Simulation summary

Crystal & Space group & System & Method & Remark & Result \\
\hline
PbPd$_{7}$P$_{2}$ & I4/mmm & biaxial ε$_{∥}$ = -1.2%, (001) plane & PET-OMat-S (machine-learned potential) & - & strain energy 3.264 meV atom⁻¹; mean in-plane stress σ$_{∥}$ (positive = tensile) -2.712 GPa \\
φ-AgIn2 & I4/mcm & +1.5% uniaxial strain along [001] & r²SCAN & doubtful: the k-mesh, or the interpolation on it, may be too coarse & strain energy 1.023 meV atom⁻¹; uniaxial stress (tension positive) 0.996 GPa \\